DFT results

RuIrCuAl (P4mm), (110) surface, 4.0 Å film by r2SCAN+D3(BJ) -> DOS near E_F (about ±0.2 eV) 1.085 states/eV per atom
Fe5B2 (100) surface (No. 65), 5.8 Å thick film by AM05 -> DOS near E_F (about ±0.2 eV) 0.990 states/eV per atom, degree of spin polarisation around E_F -46.93 %, highest spin magnetic moment among all atomic sites 3.039 μ_B
CuNb2Se6 (No. 12), two-dimensional structure, number of layers: 1 by rVV10 -> DOS near E_F (about ±0.2 eV) 0.399 states/eV per atom
Ba2SrAg (Pnma), (100) surface, 12.7 Å film by vdW-DF-cx -> DOS near E_F (about ±0.2 eV) 1.034 states/eV per atom
Pt5Al (P-62m) by r2SCAN -> DOS near E_F (about ±0.2 eV) 0.888 states/eV per atom
LaPtAuAl2, thin film exposing the (100) face, ca. 9 Å thick, in the ordered crystal's own setting by r2SCAN -> DOS near E_F (about ±0.2 eV) 0.594 states/eV per atom
Au6AgIn2, thin film exposing the (100) face, thickness: approx. 9 Å by BEEF-vdW -> DOS near E_F (about ±0.2 eV) 0.329 states/eV per atom
Au3Ge2 (P-1), (100) surface, 4.9 Å film by PBEsol (remark: doubtful) -> DOS near E_F (about ±0.2 eV) 0.490 states/eV per atom
CuZn3Ga (Cmcm), (010) surface, 17.2 Å film by PBEsol -> DOS near E_F (about ±0.2 eV) 0.277 states/eV per atom
Y3IrAu2In3 (10-10) surface (No. 189), 13.2 Å thick film by vdW-DF-C09 -> DOS near E_F (about ±0.2 eV) 0.791 states/eV per atom
IrRhZnSn (110) surface (No. 216), 11.0 Å thick film by HSEsol -> DOS near E_F (about ±0.2 eV) 0.335 states/eV per atom
Zr3ZnIn2 (P4/mmm), (110) surface, 4.4 Å film by r2SCAN -> DOS near E_F (about ±0.2 eV) 1.635 states/eV per atom